Simulation summary

1. the reaction chd* → cyclo[CH2CHCHCHCHCH]* + H* on Rh(111) precovered with 1.9 (EtCp) per nm², 1.57 nm² cell, chd: 1,3-cyclohexadiene: optB88-vdW//rev-vdW-DF2 (remark: the same calculation in rev-vdW-DF2 missed its lab check on clean surfaces' barriers; the clean surface's cell may differ in width; the clean surface's value is doubtful) change in transition-state energy from the clean surface, with both energies relative to the gas 0.41 eV
2. HCHO* → HCO* + H* on Ir(111) precovered with 1.9 hfac nm⁻², 1.61 nm² cell, hfac: hexafluoroacetylacetonate: RPBE//rev-vdW-DF2 (remark: the saddle is mainly another motion than the bond's breaking; the clean surface's cell may differ in width; the clean surface's value is doubtful) change in transition-state energy from the clean surface, with both energies relative to the gas 0.66 eV
3. surface reaction CH<sub>3</sub>CH<sub>2</sub>I_ads → CH<sub>3</sub>CHI_ads + H_ads on Ru(0001) with 9.8 × 10¹⁴ cm⁻² of preadsorbed CO, supercell area of 1.02 nm²: r²SCAN+rVV10//rev-vdW-DF2 (remark: the same calculation in rev-vdW-DF2 missed its lab check on clean surfaces' barriers; the clean surface's value is doubtful; further bonds break past the saddle) change in transition-state energy from the clean surface, with both energies relative to the gas 1.14 eV
4. loss of one H atom from adsorbed (CH<sub>3</sub>)<sub>3</sub>CNH<sub>2</sub> to the Mo(110) surface, leaving CH<sub>3</sub>C(CH<sub>2</sub>)(CH<sub>3</sub>)NH<sub>2</sub>* and H*, at an iodine precoverage of 5.3 atoms per nm², supercell area of 1.12 nm²: RPBE//rev-vdW-DF2 change in transition-state energy from the clean surface, with both energies relative to the gas 1.51 eV
5. reaction Sc(acac)3* → Sc(CH3C(O)CHC(CH2)O)(acac)2* + H* on Al/Sc-terminated Al3Sc(111) precovered with 4.9 CH3 per nm², 2.03 nm² cell, acac: acetylacetonate: RPBE//rev-vdW-DF2 (remark: it binds differently on the clean surface) change in transition-state energy from the clean surface, with both energies relative to the gas 2.18 eV
6. reaction Cu(hfac)(cod)* → Cu(CF3C(O)CC(CF3)O)(cod)* + H* on Al-terminated θ-CuAl2(001) precovered with 15.9 Al per nm², 1.83 nm² cell, cod: 1,5-cyclooctadiene, hfac: hexafluoroacetylacetonate: r²SCAN+rVV10//rev-vdW-DF2 (remark: the same calculation in rev-vdW-DF2 missed its lab check on clean surfaces' barriers; the surface itself rearranges; the clean surface was searched harder than the layer; it binds differently on the clean surface) change in transition-state energy from the clean surface, with both energies relative to the gas 0.64 eV
7. SiH<sub>3</sub>N(CH<sub>3</sub>)<sub>2</sub>* → SiH<sub>2</sub>N(CH<sub>3</sub>)<sub>2</sub>* + H* on the Si-terminated NbSi<sub>2</sub>(10-12) surface with 7.8 CH<sub>3</sub>/nm² preadsorbed, supercell area of 1.53 nm²: rev-vdW-DF2 (remark: this method missed its lab check on clean surfaces' barriers; the surface itself rearranges; may include a further rebuilding of the surface; getting through the layer probably has a higher barrier; it binds differently on the clean surface) change in transition-state energy from the clean surface, with both energies relative to the gas 1.70 eV
8. the reaction WF6* → WF5* + F* on Si-terminated tetragonal WSi2(112) precovered with 18.5 W per nm², 1.24 nm² cell: RPBE//rev-vdW-DF2 (remark: the layer is metastable; only an estimate, as no saddle converged; it binds differently on the clean surface; the clean surface's value is doubtful) change in transition-state energy from the clean surface, with both energies relative to the gas -3.13 eV
9. H transfer to the surface (SiHCl<sub>3</sub>* → SiCl<sub>3</sub>* + H*) on the Si-terminated (112) slab of tetragonal MoSi<sub>2</sub> with a preadsorbed Cl layer of 8.1 atoms nm⁻², supercell area of 1.24 nm²: r²SCAN+rVV10//rev-vdW-DF2 (remark: the same calculation in rev-vdW-DF2 missed its lab check on clean surfaces' barriers; the layer has a lower arrangement that the search missed; the surface itself rearranges; the layer rearranges into a higher form than its reference, and a lower one may exist; may include a further rebuilding of the surface; it binds differently on the clean surface) change in transition-state energy from the clean surface, with both energies relative to the gas 1.88 eV
10. reaction Ni(CH2CHCH2)2* → Ni(CH2CHCH2)* + CH2CHCH2* on Ni-terminated δ-Ni2Si(100) (axes b < a < c) precovered with 7.6 H per nm², supercell area of 1.05 nm²: r²SCAN+rVV10//rev-vdW-DF2 (remark: the same calculation in rev-vdW-DF2 missed its lab check on clean surfaces' barriers; it binds differently on the clean surface) change in transition-state energy from the clean surface, with both energies relative to the gas 0.49 eV
11. the reaction Si3H8* → SiH3SiHSiH3* + H* on Si-terminated TaSi2(10-12) precovered with 3.9 N(CH3)2 per nm², 1.53 nm² cell: r²SCAN+rVV10//rev-vdW-DF2 (remark: the same calculation in rev-vdW-DF2 missed its lab check on clean surfaces' barriers; the saddle has no imaginary mode on a rigid slab; the layer rearranges into a higher form than its reference, and a lower one may exist; the saddle is mainly another motion than the bond's breaking; it binds differently on the clean surface) change in transition-state energy from the clean surface, with both energies relative to the gas 1.22 eV
12. the reaction Pt(CH3)2(CO)2* → Pt(CH3)(CO)2* + CH3* on Si-terminated PtSi(011) (axes b < a < c) precovered with 5.7 I per nm², 1.58 nm² cell: RPBE//rev-vdW-DF2 (remark: the surface itself rearranges; the layer rearranges into a higher form than its reference, and a lower one may exist; it binds differently on the clean surface) change in transition-state energy from the clean surface, with both energies relative to the gas 3.45 eV
13. elementary step MoO<sub>2</sub>Br<sub>2</sub>* → MoO<sub>2</sub>Br* + Br* on the Si termination of Mo<sub>3</sub>Si(110) at 17.7 nm⁻² Mo precoverage, supercell area of 1.35 nm²: r²SCAN+rVV10//rev-vdW-DF2 (remark: the same calculation in rev-vdW-DF2 missed its lab check on clean surfaces' barriers; the clean surface's value is doubtful) change in transition-state energy from the clean surface, with both energies relative to the gas -5.18 eV
14. reaction Al(CH3CH(CH2)CH3)3* → Al(CH3CH(CH2)CH3)2* + CH3CH(CH2)CH3* on Al/Ni-terminated NiAl(110) precovered with 1.8 dmap per nm², 1.64 nm² cell, dmap: 1-dimethylamino-2-propoxide: r²SCAN+rVV10//rev-vdW-DF2 (remark: the same calculation in rev-vdW-DF2 missed its lab check on clean surfaces' barriers; the layer rearranges into a higher form than its reference, and a lower one may exist; the search may have missed a lower arrangement of the layer; it binds differently on the clean surface) change in transition-state energy from the clean surface, with both energies relative to the gas 1.07 eV
15. the reaction Ru(tmm)(CO)3* → Ru(CH2C(CH)CH2)(CO)3* + H* on Al-terminated RuAl(100) precovered with 14.9 Al per nm², 1.61 nm² cell, tmm: trimethylenemethane: rev-vdW-DF2 (remark: this method missed its lab check on clean surfaces' barriers; the surface itself rearranges; the layer is metastable; a lower path, on which other bonds change too, may exist; it binds differently on the clean surface) change in transition-state energy from the clean surface, with both energies relative to the gas 0.14 eV
16. cleavage of SiH<sub>3</sub>CH<sub>3</sub>* into SiH<sub>2</sub>CH<sub>3</sub>* and H* on the (111) face of Ni/Si-terminated NiSi predosed with 1.9 Me-amd per square nanometre, 1.54 nm² cell, Me-amd: N,N'-dimethylacetamidinate: rev-vdW-DF2 (remark: this method missed its lab check on clean surfaces' barriers; the search may have missed a lower arrangement of the layer; the clean surface's cell may differ in width; it binds differently on the clean surface) change in transition-state energy from the clean surface, with both energies relative to the gas 0.22 eV
17. the reaction Rh(CH2CHCH)* → Rh* + CH2CHCH* on Al/Rh-terminated RhAl(110) precovered with 11.9 Al per nm², 1.01 nm² cell: r²SCAN+rVV10//rev-vdW-DF2 (remark: the same calculation in rev-vdW-DF2 missed its lab check on clean surfaces' barriers; the saddle has no imaginary mode on a rigid slab; the surface itself rearranges; it binds differently on the clean surface) change in transition-state energy from the clean surface, with both energies relative to the gas -3.08 eV
18. TiI* → Ti* + I* on Al-terminated Al<sub>3</sub>Ti(110) with 10.7 C/nm² precoverage, supercell area of 1.4 nm²: r²SCAN+rVV10//rev-vdW-DF2 (remark: the same calculation in rev-vdW-DF2 missed its lab check on clean surfaces' barriers; the layer has a lower arrangement that the search missed; the surface itself rearranges; may include a further rebuilding of the surface) change in transition-state energy from the clean surface, with both energies relative to the gas -2.86 eV
19. reaction Co(EtCp)2* → Co(EtCp)* + (EtCp)* on Si-terminated CoSi2(111) precovered with 2.7 N(CH3)2 per nm², supercell area of 1.49 nm²: rev-vdW-DF2 (remark: this method missed its lab check on clean surfaces' barriers; the clean surface's value is doubtful) change in transition-state energy from the clean surface, with both energies relative to the gas 0.85 eV
20. reaction SiH3N(CH3)2* → N(CH3)2* + SiH3* on Si-terminated IrSi(011) (axes b < a < c) precovered with 7.6 Cl per nm², supercell area of 1.57 nm²: RPBE//rev-vdW-DF2 (remark: the layer rearranges into a higher form than its reference, and a lower one may exist; it binds differently on the clean surface; the clean surface's value is doubtful) change in transition-state energy from the clean surface, with both energies relative to the gas 3.93 eV